Relaxed structures from a DFT study of a Ga vacancy near the interface of pseudomorphic Al0.5Ga0.5N on GaN(0001)

They can include metastable forms and reference structures, such as a clean host or a free molecule. Learned potentials proposed many of the starting structures, and made any amorphous part.

A periodic cell (Al40Ga119N160, charge +4, net moment 1 μB), relaxed in r2SCAN:
319
Lattice="12.7344 0 0 0 11.0283 0 0 0 25.6158" pbc="T T T"
N 3.175 1.833 0.687
N 6.347 1.829 0.739
N 9.525 1.831 0.675
N 12.707 1.84 0.722
N 1.586 4.577 0.693
N 4.758 4.578 0.744
N 7.94 4.585 0.681
N 11.125 4.587 0.722
N 3.177 7.329 0.73
N 6.35 7.339 0.684
N 9.537 7.344 0.723
N 12.719 7.323 0.677
N 4.772 10.109 0.689
N 7.945 10.104 0.724
N 11.112 10.102 0.67
N 1.579 10.099 0.792
Ga 12.67 9.151 1.247
Ga 4.756 0.914 1.329
Ga 7.945 0.914 1.324
Ga 11.105 0.911 1.293
Ga 1.575 0.959 1.265
Ga 3.168 3.658 1.341
Ga 6.362 3.67 1.333
Ga 9.526 3.665 1.311
Ga 12.718 3.685 1.317
Ga 1.576 6.411 1.312
Ga 4.777 6.414 1.333
Ga 7.941 6.418 1.313
Ga 11.12 6.419 1.321
Ga 3.217 9.158 1.273
Ga 6.36 9.172 1.311
Ga 9.528 9.179 1.318
N 1.554 0.919 3.304
N 4.731 0.91 3.336
N 7.934 0.91 3.297
N 11.108 0.904 3.27
N 6.353 3.667 3.305
N 9.532 3.666 3.288
N 12.721 3.677 3.289
N 1.58 6.412 3.298
N 4.761 6.407 3.311
N 7.944 6.42 3.289
N 11.127 6.425 3.296
N 3.189 9.168 3.31
N 6.35 9.171 3.291
N 9.533 9.18 3.292
N 12.688 9.159 3.285
N 3.158 3.615 3.355
Ga 1.565 10.086 3.446
Ga 6.351 1.836 3.906
Ga 9.522 1.835 3.902
Ga 12.685 1.837 3.859
Ga 1.576 4.575 3.923
Ga 4.761 4.564 3.921
Ga 7.946 4.587 3.914
Ga 11.119 4.585 3.897
Ga 3.173 7.317 3.897
Ga 6.359 7.331 3.91
Ga 9.53 7.341 3.901
Ga 12.72 7.317 3.89
Ga 4.785 10.099 3.902
Ga 7.942 10.101 3.894
Ga 11.105 10.11 3.881
Ga 3.13 1.779 3.956
N 12.519 1.96 5.791
N 6.348 1.841 5.879
N 9.528 1.838 5.876
N 4.745 4.541 5.895
N 1.592 4.592 5.899
N 7.949 4.589 5.883
N 11.129 4.596 5.873
N 0.009 7.341 5.868
N 3.176 7.338 5.875
N 6.358 7.333 5.882
N 9.544 7.355 5.876
N 4.803 10.109 5.877
N 7.953 10.117 5.867
N 11.124 10.121 5.859
N 3.032 1.707 6.103
Ga 7.954 0.919 6.517
Ga 11.097 0.913 6.521
Ga 6.372 3.674 6.534
Ga 9.535 3.674 6.514
Ga 12.728 3.722 6.524
Ga 1.592 6.428 6.543
Ga 4.804 6.375 6.526
Ga 7.958 6.418 6.52
Ga 11.1 6.405 6.515
Ga 6.426 9.157 6.524
Ga 9.498 9.18 6.517
Ga 4.877 0.873 6.582
Ga 3.154 3.706 6.597
Ga 3.488 9.022 6.624
Ga 12.431 9.028 6.604
N 2.199 0.798 6.748
N 2.016 0.872 8.012
N 0.011 9.218 8.446
N 4.844 0.922 8.493
N 7.976 0.922 8.469
N 11.151 0.922 8.463
N 0.018 3.709 8.472
N 3.208 3.74 8.514
N 6.383 3.689 8.484
N 9.566 3.689 8.47
N 1.601 6.448 8.481
N 7.973 6.446 8.47
N 4.792 6.451 8.472
N 11.156 6.464 8.465
N 3.223 9.181 8.476
N 6.386 9.197 8.469
N 9.568 9.206 8.466
Ga 1.623 10.08 9.042
Ga 3.329 1.938 9.127
Ga 9.521 1.865 9.132
Ga 7.973 4.616 9.13
Ga 11.118 4.646 9.136
Ga 0.016 7.34 9.148
Ga 6.391 7.362 9.133
Ga 9.549 7.369 9.132
Ga 7.972 10.118 9.137
Ga 6.423 1.867 9.152
Ga 12.496 2.003 9.204
Ga 1.608 4.623 9.164
Ga 4.822 4.633 9.156
Ga 3.201 7.321 9.159
Ga 4.833 10.123 9.165
Ga 11.128 10.129 9.153
N 3.194 1.855 11.031
N 1.602 10.153 10.973
N 0.008 1.856 11.058
N 6.38 1.853 11.083
N 9.567 1.853 11.065
N 1.602 4.618 11.084
N 4.787 4.612 11.087
N 7.974 4.61 11.068
N 11.152 4.612 11.07
N 0.015 7.378 11.067
N 3.189 7.368 11.08
N 6.379 7.367 11.069
N 9.558 7.365 11.07
N 4.792 10.124 11.077
N 7.968 10.121 11.074
N 11.154 10.125 11.068
Ga 1.614 0.937 11.701
Ga 4.792 0.933 11.738
Ga 7.971 0.929 11.734
Ga 0.012 3.719 11.745
Ga 3.195 3.699 11.74
Ga 6.385 3.695 11.735
Ga 9.555 3.692 11.74
Ga 7.967 6.444 11.737
Ga 4.793 6.452 11.738
Ga 11.148 6.457 11.73
Ga 0.014 9.215 11.717
Ga 3.193 9.213 11.707
Ga 6.383 9.195 11.745
Ga 9.555 9.197 11.73
Ga 11.131 0.921 11.751
Ga 1.6 6.455 11.751
N 1.629 0.95 13.629
N 3.212 9.227 13.639
N 4.747 0.916 13.676
N 7.998 0.949 13.664
N 11.12 0.914 13.682
N 0.037 3.705 13.664
N 3.158 3.667 13.679
N 6.405 3.707 13.666
N 9.527 3.67 13.684
N 1.566 6.429 13.687
N 7.934 6.428 13.684
N 4.811 6.466 13.667
N 11.182 6.465 13.659
N 6.342 9.184 13.686
N 9.591 9.22 13.66
N 12.717 9.191 13.661
Ga 0.01 1.849 14.297
Al 3.188 1.849 14.28
Ga 6.375 1.852 14.299
Al 9.554 1.852 14.288
Al 1.6 4.607 14.287
Ga 4.784 4.608 14.3
Al 7.965 4.608 14.286
Ga 11.146 4.61 14.302
Al 0.006 7.368 14.281
Ga 3.191 7.37 14.297
Al 6.374 7.363 14.287
Ga 9.557 7.364 14.3
Ga 1.599 10.126 14.294
Al 4.779 10.121 14.277
Ga 7.967 10.121 14.301
Al 11.15 10.118 14.281
N 3.149 1.825 16.162
N 9.521 1.826 16.169
N 0.034 1.862 16.237
N 6.396 1.861 16.241
N 1.561 4.585 16.167
N 4.804 4.62 16.242
N 7.928 4.583 16.168
N 11.175 4.621 16.242
N 6.336 7.341 16.169
N 12.703 7.345 16.164
N 3.214 7.381 16.239
N 9.583 7.377 16.242
N 1.623 10.137 16.235
N 4.741 10.098 16.161
N 7.99 10.133 16.243
N 11.114 10.097 16.163
Al 1.598 0.929 16.82
Ga 4.766 0.92 16.821
Al 7.964 0.929 16.817
Ga 11.136 0.92 16.823
Al 0.007 3.686 16.817
Ga 3.176 3.677 16.823
Al 6.373 3.686 16.816
Ga 9.543 3.679 16.824
Ga 1.585 6.438 16.822
Al 4.78 6.444 16.816
Ga 7.952 6.435 16.823
Al 11.15 6.445 16.817
Al 3.189 9.202 16.817
Ga 6.358 9.193 16.821
Al 9.557 9.2 16.816
Ga 12.728 9.194 16.824
N 1.624 0.941 18.707
N 7.99 0.943 18.704
N 0.033 3.698 18.705
N 6.398 3.7 18.704
N 4.805 6.457 18.705
N 11.176 6.457 18.705
N 3.214 9.215 18.706
N 9.584 9.215 18.705
N 4.739 0.903 18.774
N 11.109 0.904 18.775
N 3.149 3.659 18.775
N 9.516 3.661 18.775
N 1.558 6.419 18.775
N 7.924 6.418 18.774
N 6.33 9.176 18.774
N 12.702 9.176 18.776
Ga 0.005 1.845 19.346
Al 3.175 1.838 19.346
Ga 6.371 1.846 19.342
Al 9.542 1.838 19.341
Al 1.585 4.595 19.341
Ga 4.78 4.602 19.342
Al 7.95 4.595 19.342
Ga 11.147 4.602 19.342
Ga 3.188 7.36 19.346
Al 6.359 7.352 19.342
Ga 9.555 7.359 19.341
Al 12.727 7.353 19.344
Ga 1.597 10.117 19.349
Al 4.767 10.109 19.345
Ga 7.962 10.117 19.341
Al 11.136 10.109 19.344
N 3.14 1.816 21.242
N 9.507 1.816 21.235
N 1.551 4.574 21.236
N 7.915 4.573 21.236
N 6.324 7.33 21.236
N 12.694 7.332 21.24
N 4.731 10.087 21.241
N 11.102 10.086 21.24
N 0.026 1.855 21.311
N 6.39 1.855 21.305
N 4.799 4.611 21.306
N 11.167 4.612 21.304
N 3.208 7.37 21.312
N 9.574 7.368 21.303
N 1.617 10.126 21.316
N 7.982 10.126 21.304
Al 1.589 0.92 21.871
Ga 4.761 0.913 21.862
Al 7.953 0.92 21.863
Ga 11.124 0.914 21.857
Ga 3.169 3.671 21.861
Al 6.363 3.676 21.866
Ga 9.533 3.671 21.858
Al 12.731 3.68 21.863
Ga 1.577 6.424 21.861
Al 4.774 6.431 21.865
Ga 7.942 6.426 21.86
Al 11.137 6.433 21.861
Al 3.181 9.191 21.872
Ga 6.352 9.182 21.861
Al 9.544 9.189 21.86
Ga 12.719 9.184 21.865
N 1.616 0.932 23.786
N 4.731 0.895 23.833
N 7.979 0.935 23.767
N 11.093 0.896 23.828
N 0.026 3.695 23.768
N 3.14 3.65 23.832
N 6.389 3.69 23.772
N 9.504 3.652 23.827
N 1.549 6.403 23.833
N 4.802 6.443 23.771
N 7.913 6.408 23.829
N 11.165 6.448 23.763
N 3.208 9.206 23.787
N 6.322 9.163 23.832
N 9.572 9.204 23.762
N 12.692 9.165 23.847
Al 3.179 1.836 24.381
Ga 6.36 1.836 24.38
Al 9.53 1.835 24.38
Ga 12.716 1.842 24.362
Al 1.583 4.583 24.389
Ga 4.768 4.588 24.383
Al 7.944 4.589 24.385
Ga 11.13 4.593 24.369
Ga 3.18 7.337 24.369
Al 6.355 7.343 24.386
Ga 9.541 7.348 24.37
Al 12.72 7.333 24.376
Ga 1.585 10.105 24.377
Al 4.772 10.107 24.383
Ga 7.951 10.107 24.371
Al 11.119 10.105 24.371

A periodic cell (Al40Ga119N160, net moment 1 μB), relaxed in r2SCAN:
319
Lattice="12.7344 0 0 0 11.0283 0 0 0 25.6158" pbc="T T T"
N 0 1.841 0.722
N 3.182 1.839 0.676
N 6.369 1.84 0.726
N 9.548 1.838 0.68
N 1.589 4.598 0.677
N 4.777 4.598 0.726
N 7.956 4.594 0.683
N 11.143 4.597 0.726
N 3.185 7.354 0.725
N 6.365 7.352 0.682
N 9.552 7.353 0.728
N 12.731 7.352 0.679
N 1.593 10.111 0.722
N 4.774 10.108 0.676
N 7.96 10.111 0.727
N 11.138 10.109 0.676
Ga 1.596 0.924 1.34
Ga 4.769 0.916 1.333
Ga 11.137 0.916 1.335
Ga 0.005 3.681 1.347
Ga 3.176 3.676 1.333
Ga 9.546 3.673 1.34
Ga 1.585 6.433 1.339
Ga 7.953 6.43 1.339
Ga 3.189 9.195 1.345
Ga 6.361 9.188 1.337
Ga 9.556 9.194 1.35
Ga 12.726 9.189 1.333
Ga 7.964 0.923 1.351
Ga 6.371 3.679 1.352
Ga 4.779 6.437 1.351
Ga 11.148 6.437 1.351
N 1.592 0.922 3.293
N 4.772 0.915 3.288
N 7.96 0.921 3.306
N 11.14 0.915 3.288
N 0.005 3.681 3.296
N 3.176 3.679 3.288
N 6.365 3.676 3.307
N 9.55 3.674 3.3
N 1.589 6.439 3.298
N 4.774 6.435 3.306
N 7.956 6.43 3.298
N 11.145 6.435 3.306
N 3.188 9.196 3.295
N 6.365 9.188 3.297
N 9.55 9.19 3.304
N 12.728 9.193 3.287
Ga 0.009 1.834 3.938
Ga 3.172 1.835 3.93
Ga 6.36 1.835 3.933
Ga 9.556 1.836 3.937
Ga 1.591 4.599 3.933
Ga 4.767 4.593 3.933
Ga 7.959 4.593 3.936
Ga 11.147 4.592 3.934
Ga 0 7.361 3.937
Ga 3.181 7.36 3.933
Ga 6.367 7.352 3.935
Ga 9.549 7.351 3.932
Ga 1.589 10.123 3.925
Ga 4.775 10.111 3.932
Ga 7.957 10.109 3.931
Ga 11.143 10.112 3.932
N 3.325 1.923 5.835
N 12.609 1.912 5.84
N 1.591 9.947 5.832
N 6.371 1.833 5.893
N 9.545 1.833 5.895
N 1.59 4.612 5.893
N 4.774 4.603 5.893
N 7.958 4.591 5.895
N 11.14 4.601 5.894
N 3.189 7.355 5.894
N 6.37 7.351 5.893
N 9.545 7.351 5.892
N 12.725 7.354 5.896
N 4.786 10.105 5.893
N 7.957 10.106 5.891
N 11.131 10.105 5.893
Ga 4.773 0.902 6.533
Ga 7.96 0.913 6.526
Ga 11.153 0.907 6.529
Ga 0.015 3.677 6.528
Ga 3.165 3.688 6.531
Ga 6.362 3.672 6.522
Ga 9.554 3.671 6.522
Ga 1.59 6.448 6.523
Ga 4.778 6.437 6.526
Ga 7.958 6.428 6.525
Ga 11.136 6.435 6.525
Ga 3.199 9.204 6.534
Ga 6.372 9.187 6.526
Ga 9.545 9.187 6.526
Ga 12.717 9.204 6.532
N 4.782 0.915 8.486
N 7.957 0.915 8.486
N 11.133 0.915 8.486
N 3.183 3.688 8.486
N 6.365 3.675 8.484
N 9.549 3.675 8.482
N 12.731 3.687 8.488
N 1.59 6.436 8.484
N 4.778 6.435 8.486
N 7.957 6.433 8.483
N 11.136 6.435 8.486
N 3.19 9.186 8.489
N 6.366 9.191 8.485
N 9.548 9.19 8.487
N 12.725 9.186 8.486
N 1.591 0.92 8.759
Ga 6.372 1.838 9.119
Ga 9.544 1.839 9.116
Ga 3.228 1.866 9.118
Ga 12.687 1.865 9.12
Ga 1.59 4.6 9.122
Ga 4.779 4.601 9.118
Ga 7.959 4.596 9.114
Ga 11.134 4.6 9.118
Ga 3.185 7.346 9.12
Ga 12.729 7.347 9.117
Ga 6.37 7.354 9.118
Ga 9.546 7.353 9.12
Ga 1.589 10.057 9.122
Ga 4.779 10.109 9.125
Ga 7.957 10.107 9.121
Ga 11.139 10.11 9.124
N 3.193 1.845 11.081
N 6.365 1.837 11.079
N 9.55 1.84 11.073
N 12.722 1.843 11.087
N 1.592 4.598 11.077
N 4.773 4.595 11.078
N 7.959 4.596 11.072
N 11.137 4.595 11.078
N 3.181 7.35 11.079
N -0.001 7.353 11.074
N 6.369 7.354 11.074
N 9.546 7.352 11.079
N 1.588 10.098 11.088
N 4.777 10.11 11.078
N 7.955 10.108 11.08
N 11.142 10.11 11.078
Ga 1.591 0.921 11.699
Ga 4.778 0.917 11.722
Ga 7.959 0.92 11.708
Ga 11.133 0.917 11.722
Ga 3.181 3.682 11.721
Ga 6.368 3.677 11.706
Ga 9.546 3.675 11.716
Ga 12.732 3.684 11.71
Ga 1.588 6.435 11.719
Ga 4.777 6.435 11.708
Ga 7.955 6.431 11.717
Ga 11.14 6.434 11.707
Ga 3.188 9.188 11.712
Ga 6.366 9.188 11.72
Ga 9.549 9.19 11.709
Ga 12.726 9.185 11.722
N 1.622 0.938 13.655
N 4.744 0.901 13.686
N 7.989 0.938 13.66
N 11.109 0.901 13.686
N 0.03 3.696 13.662
N 3.151 3.66 13.685
N 6.397 3.695 13.659
N 9.518 3.659 13.683
N 1.559 6.417 13.684
N 7.926 6.415 13.683
N 4.806 6.452 13.66
N 11.172 6.452 13.66
N 3.215 9.209 13.663
N 6.335 9.172 13.685
N 9.58 9.209 13.661
N 12.701 9.172 13.686
Ga 0 1.839 14.276
Al 3.182 1.839 14.264
Ga 6.368 1.84 14.279
Al 9.549 1.839 14.267
Al 1.591 4.597 14.267
Ga 4.777 4.597 14.279
Al 7.958 4.596 14.265
Ga 11.141 4.597 14.279
Ga 3.184 7.353 14.279
Al 6.367 7.353 14.266
Ga 9.55 7.353 14.278
Al 12.733 7.352 14.267
Ga 1.592 10.112 14.277
Al 4.775 10.11 14.267
Ga 7.959 10.111 14.279
Al 11.14 10.11 14.267
N 3.149 1.819 16.159
N 9.516 1.82 16.161
N 0.029 1.856 16.234
N 6.396 1.856 16.236
N 1.558 4.577 16.161
N 4.804 4.613 16.236
N 7.925 4.577 16.16
N 11.171 4.613 16.236
N 6.333 7.334 16.16
N 12.7 7.334 16.161
N 3.212 7.37 16.236
N 9.579 7.37 16.236
N 1.62 10.128 16.235
N 4.741 10.091 16.161
N 7.987 10.127 16.236
N 11.108 10.091 16.161
Al 1.595 0.923 16.801
Ga 4.766 0.915 16.806
Al 7.962 0.922 16.802
Ga 11.133 0.915 16.806
Al 0.003 3.679 16.801
Ga 3.174 3.672 16.806
Al 6.37 3.68 16.802
Ga 9.541 3.672 16.806
Ga 1.582 6.429 16.806
Al 4.779 6.437 16.802
Ga 7.95 6.429 16.806
Al 11.145 6.437 16.802
Al 3.187 9.194 16.801
Ga 6.358 9.186 16.806
Al 9.554 9.193 16.802
Ga 12.725 9.187 16.806
N 1.626 0.94 18.694
N 7.993 0.94 18.694
N 0.034 3.697 18.694
N 6.401 3.697 18.694
N 4.809 6.454 18.694
N 11.176 6.454 18.694
N 3.217 9.211 18.694
N 9.584 9.211 18.694
N 4.742 0.901 18.764
N 11.109 0.901 18.764
N 3.15 3.658 18.764
N 9.517 3.658 18.764
N 1.558 6.416 18.764
N 7.926 6.415 18.764
N 6.334 9.172 18.764
N 12.701 9.172 18.764
Ga 0.006 1.843 19.335
Al 3.178 1.836 19.334
Ga 6.374 1.843 19.335
Al 9.545 1.836 19.334
Al 1.586 4.593 19.334
Ga 4.782 4.6 19.335
Al 7.953 4.593 19.335
Ga 11.149 4.6 19.335
Ga 3.19 7.357 19.335
Al 6.362 7.35 19.334
Ga 9.557 7.357 19.336
Al 12.728 7.35 19.334
Ga 1.598 10.115 19.335
Al 4.77 10.107 19.334
Ga 7.965 10.114 19.335
Al 11.137 10.107 19.334
N 3.147 1.819 21.224
N 9.514 1.819 21.225
N 1.555 4.575 21.224
N 7.922 4.575 21.225
N 6.331 7.332 21.225
N 12.697 7.332 21.224
N 4.739 10.089 21.225
N 11.106 10.089 21.224
N 0.03 1.857 21.294
N 6.398 1.857 21.295
N 4.806 4.614 21.295
N 11.172 4.614 21.295
N 3.214 7.371 21.294
N 9.581 7.371 21.295
N 1.622 10.128 21.294
N 7.989 10.128 21.295
Al 1.595 0.923 21.865
Ga 4.766 0.915 21.864
Al 7.962 0.923 21.866
Ga 11.132 0.915 21.864
Al 0.003 3.68 21.865
Ga 3.174 3.672 21.864
Al 6.371 3.68 21.867
Ga 9.541 3.672 21.866
Ga 1.582 6.429 21.864
Al 4.779 6.437 21.866
Ga 7.949 6.429 21.866
Al 11.146 6.437 21.866
Al 3.187 9.194 21.865
Ga 6.358 9.186 21.865
Al 9.554 9.194 21.866
Ga 12.724 9.186 21.864
N 1.627 0.941 23.758
N 4.741 0.9 23.821
N 7.994 0.941 23.76
N 11.107 0.9 23.821
N 0.035 3.699 23.758
N 3.149 3.658 23.822
N 6.403 3.698 23.76
N 9.515 3.657 23.823
N 1.556 6.415 23.821
N 7.924 6.414 23.824
N 4.811 6.455 23.76
N 11.177 6.455 23.76
N 3.219 9.212 23.758
N 6.333 9.171 23.822
N 9.585 9.211 23.759
N 12.699 9.171 23.821
Ga 0.004 1.843 24.388
Al 3.18 1.838 24.396
Ga 6.372 1.842 24.391
Al 9.547 1.837 24.399
Al 1.588 4.596 24.397
Ga 4.78 4.599 24.391
Al 7.955 4.594 24.401
Ga 11.146 4.599 24.392
Ga 3.188 7.356 24.39
Al 6.364 7.351 24.4
Ga 9.555 7.356 24.392
Al 12.73 7.351 24.398
Ga 1.596 10.113 24.388
Al 4.772 10.108 24.396
Ga 7.963 10.113 24.392
Al 11.138 10.108 24.397

A periodic cell (Al40Ga119N160, charge +3), relaxed in r2SCAN:
319
Lattice="12.7344 0 0 0 11.0283 0 0 0 25.6158" pbc="T T T"
N 3.171 1.832 0.686
N 6.344 1.829 0.741
N 9.526 1.831 0.677
N 12.707 1.841 0.716
N 1.584 4.577 0.694
N 4.755 4.577 0.747
N 7.939 4.585 0.683
N 11.125 4.586 0.723
N 3.174 7.331 0.732
N 6.348 7.339 0.686
N 9.536 7.345 0.724
N 12.717 7.325 0.678
N 4.768 10.11 0.692
N 7.943 10.104 0.726
N 11.112 10.104 0.671
N 1.577 10.102 0.782
Ga 4.75 0.916 1.341
Ga 7.946 0.916 1.334
Ga 11.111 0.915 1.316
Ga 1.569 0.962 1.287
Ga 6.36 3.67 1.342
Ga 9.527 3.664 1.322
Ga 12.717 3.678 1.339
Ga 1.573 6.409 1.321
Ga 4.774 6.414 1.341
Ga 7.94 6.418 1.321
Ga 11.12 6.418 1.331
Ga 3.209 9.163 1.284
Ga 6.357 9.173 1.319
Ga 9.53 9.181 1.326
Ga 12.672 9.155 1.258
Ga 3.163 3.655 1.352
N 1.548 0.923 3.296
N 4.726 0.913 3.342
N 7.932 0.913 3.301
N 11.112 0.907 3.274
N 6.351 3.667 3.309
N 9.531 3.666 3.291
N 12.72 3.672 3.292
N 1.578 6.413 3.3
N 4.757 6.407 3.314
N 7.942 6.421 3.293
N 11.126 6.425 3.298
N 3.182 9.17 3.316
N 6.346 9.172 3.294
N 9.531 9.18 3.293
N 12.688 9.161 3.287
N 3.155 3.613 3.359
Ga 1.56 10.099 3.473
Ga 6.348 1.835 3.917
Ga 9.529 1.833 3.921
Ga 1.567 4.57 3.933
Ga 4.755 4.561 3.929
Ga 7.947 4.585 3.922
Ga 11.125 4.58 3.915
Ga 3.167 7.318 3.904
Ga 6.356 7.331 3.917
Ga 9.531 7.343 3.911
Ga 12.717 7.319 3.897
Ga 4.78 10.101 3.909
Ga 7.941 10.104 3.901
Ga 11.103 10.118 3.891
Ga 3.114 1.774 3.979
Ga 12.68 1.84 3.969
N 12.658 1.877 5.85
N 6.34 1.839 5.886
N 9.521 1.833 5.884
N 4.738 4.539 5.9
N 1.582 4.592 5.901
N 7.945 4.59 5.888
N 11.129 4.607 5.88
N 3.169 7.339 5.88
N 6.354 7.332 5.886
N 0.008 7.351 5.871
N 9.54 7.362 5.882
N 4.799 10.107 5.882
N 7.945 10.118 5.871
N 11.114 10.127 5.862
N 3.042 1.699 6.119
Ga 7.958 0.924 6.518
Ga 11.17 0.962 6.486
Ga 12.719 3.632 6.486
Ga 6.368 3.672 6.534
Ga 9.546 3.67 6.507
Ga 1.581 6.416 6.541
Ga 4.796 6.373 6.526
Ga 7.959 6.419 6.52
Ga 11.1 6.403 6.514
Ga 6.42 9.159 6.525
Ga 9.501 9.193 6.516
Ga 4.859 0.878 6.584
Ga 3.136 3.693 6.591
Ga 3.475 9.028 6.623
Ga 12.429 9.044 6.598
N 2.177 0.791 6.764
N 2.015 0.868 8.04
N 0.013 9.221 8.445
N 4.85 0.922 8.502
N 7.978 0.922 8.474
N 11.152 0.924 8.46
N 0.017 3.71 8.466
N 3.207 3.739 8.514
N 6.383 3.689 8.487
N 9.566 3.69 8.47
N 1.6 6.449 8.482
N 4.792 6.45 8.475
N 7.973 6.446 8.473
N 11.156 6.466 8.468
N 3.226 9.178 8.48
N 6.387 9.196 8.473
N 9.567 9.207 8.469
Ga 1.626 10.094 9.032
Ga 3.325 1.934 9.121
Ga 6.426 1.865 9.149
Ga 9.534 1.861 9.119
Ga 4.818 4.629 9.15
Ga 7.977 4.614 9.124
Ga 11.128 4.639 9.121
Ga 0.016 7.346 9.14
Ga 6.39 7.361 9.13
Ga 9.552 7.37 9.126
Ga 7.974 10.12 9.133
Ga 11.129 10.139 9.139
Ga 12.521 1.992 9.173
Ga 1.599 4.619 9.15
Ga 3.199 7.32 9.154
Ga 4.833 10.124 9.162
N 0.014 1.853 11.047
N 3.197 1.855 11.033
N 1.604 10.152 10.972
N 6.382 1.854 11.085
N 9.568 1.854 11.062
N 1.603 4.618 11.08
N 4.788 4.612 11.087
N 7.975 4.611 11.068
N 11.153 4.613 11.066
N 0.016 7.379 11.065
N 3.19 7.367 11.08
N 6.38 7.367 11.07
N 9.559 7.366 11.07
N 4.793 10.123 11.079
N 7.969 10.121 11.075
N 11.156 10.125 11.063
Ga 1.614 0.938 11.694
Ga 4.793 0.934 11.732
Ga 7.975 0.931 11.727
Ga 11.137 0.924 11.736
Ga 0.012 3.714 11.729
Ga 3.195 3.699 11.732
Ga 6.386 3.696 11.729
Ga 9.558 3.692 11.729
Ga 7.968 6.444 11.731
Ga 1.599 6.453 11.742
Ga 4.793 6.452 11.732
Ga 11.149 6.455 11.72
Ga 0.015 9.216 11.708
Ga 3.193 9.213 11.701
Ga 6.385 9.196 11.74
Ga 9.558 9.199 11.722
N 1.63 0.95 13.627
N 3.213 9.227 13.637
N 4.748 0.915 13.675
N 8 0.949 13.662
N 11.122 0.914 13.676
N 0.038 3.704 13.657
N 3.159 3.667 13.677
N 6.406 3.708 13.665
N 9.528 3.67 13.68
N 1.567 6.429 13.684
N 7.935 6.428 13.682
N 4.812 6.466 13.665
N 11.183 6.466 13.656
N 6.343 9.184 13.686
N 9.592 9.221 13.657
N 12.719 9.191 13.658
Ga 0.011 1.85 14.288
Al 3.189 1.85 14.274
Ga 6.376 1.852 14.293
Al 9.557 1.852 14.279
Al 1.599 4.607 14.279
Ga 4.784 4.608 14.294
Al 7.966 4.608 14.28
Ga 11.148 4.61 14.293
Al 0.007 7.368 14.273
Ga 3.191 7.37 14.29
Al 6.375 7.363 14.282
Ga 9.558 7.364 14.292
Ga 1.6 10.126 14.287
Al 4.779 10.121 14.272
Ga 7.968 10.121 14.295
Al 11.152 10.119 14.273
N 3.15 1.825 16.158
N 9.522 1.827 16.164
N 0.034 1.862 16.233
N 6.397 1.862 16.238
N 1.561 4.585 16.162
N 4.805 4.62 16.239
N 7.929 4.584 16.165
N 11.176 4.621 16.237
N 6.336 7.341 16.167
N 12.704 7.346 16.159
N 3.214 7.382 16.236
N 9.583 7.378 16.238
N 1.624 10.137 16.232
N 4.741 10.098 16.158
N 7.991 10.134 16.24
N 11.115 10.098 16.158
Al 1.599 0.93 16.814
Ga 4.767 0.921 16.816
Al 7.965 0.929 16.811
Ga 11.137 0.921 16.817
Al 0.007 3.687 16.811
Ga 3.176 3.678 16.817
Al 6.373 3.686 16.811
Ga 9.544 3.68 16.818
Ga 1.585 6.439 16.816
Al 4.78 6.444 16.812
Ga 7.953 6.436 16.819
Al 11.15 6.445 16.811
Al 3.189 9.202 16.813
Ga 6.359 9.193 16.817
Al 9.558 9.201 16.811
Ga 12.729 9.195 16.818
N 1.624 0.942 18.703
N 7.99 0.944 18.7
N 0.033 3.699 18.7
N 6.398 3.7 18.701
N 4.805 6.457 18.702
N 11.176 6.458 18.7
N 3.214 9.215 18.703
N 9.584 9.215 18.701
N 4.739 0.904 18.771
N 11.109 0.904 18.77
N 3.149 3.66 18.77
N 9.516 3.662 18.77
N 1.557 6.419 18.77
N 7.924 6.419 18.771
N 6.331 9.176 18.771
N 12.701 9.176 18.771
Ga 0.005 1.846 19.343
Al 3.175 1.838 19.343
Ga 6.371 1.846 19.34
Al 9.542 1.839 19.339
Al 1.584 4.595 19.339
Ga 4.78 4.603 19.341
Al 7.95 4.596 19.34
Ga 11.147 4.603 19.339
Ga 3.188 7.361 19.344
Al 6.359 7.353 19.34
Ga 9.555 7.36 19.339
Al 12.727 7.353 19.341
Ga 1.597 10.117 19.346
Al 4.767 10.11 19.343
Ga 7.963 10.118 19.34
Al 11.135 10.11 19.341
N 3.14 1.816 21.238
N 9.506 1.817 21.231
N 1.55 4.574 21.232
N 7.914 4.573 21.233
N 6.323 7.331 21.234
N 12.693 7.332 21.236
N 4.731 10.088 21.238
N 11.101 10.087 21.235
N 0.025 1.855 21.306
N 6.389 1.856 21.303
N 4.799 4.612 21.303
N 11.166 4.612 21.3
N 3.208 7.371 21.309
N 9.573 7.369 21.301
N 1.616 10.126 21.311
N 7.981 10.127 21.302
Al 1.588 0.92 21.871
Ga 4.76 0.914 21.864
Al 7.953 0.921 21.865
Ga 11.123 0.915 21.859
Ga 3.168 3.671 21.864
Al 6.362 3.677 21.869
Ga 9.533 3.671 21.861
Al 12.731 3.68 21.864
Ga 1.576 6.425 21.863
Al 4.773 6.432 21.867
Ga 7.942 6.426 21.863
Al 11.137 6.434 21.862
Al 3.18 9.192 21.873
Ga 6.351 9.183 21.864
Al 9.544 9.19 21.862
Ga 12.718 9.184 21.866
N 1.615 0.933 23.78
N 4.73 0.895 23.832
N 7.978 0.936 23.766
N 11.092 0.897 23.824
N 0.025 3.696 23.765
N 3.138 3.65 23.831
N 6.388 3.691 23.772
N 9.503 3.653 23.825
N 1.548 6.403 23.832
N 4.8 6.444 23.771
N 7.912 6.408 23.828
N 11.164 6.449 23.762
N 3.207 9.206 23.785
N 6.32 9.164 23.832
N 9.571 9.205 23.762
N 12.69 9.165 23.843
Al 3.175 1.835 24.388
Ga 6.358 1.836 24.388
Al 9.531 1.834 24.387
Ga 12.716 1.842 24.369
Al 1.58 4.583 24.396
Ga 4.766 4.587 24.391
Al 7.943 4.588 24.391
Ga 11.131 4.592 24.377
Ga 3.178 7.339 24.375
Al 6.353 7.343 24.392
Ga 9.541 7.349 24.376
Al 12.719 7.335 24.382
Ga 1.583 10.107 24.384
Al 4.769 10.108 24.39
Ga 7.95 10.108 24.378
Al 11.118 10.107 24.378
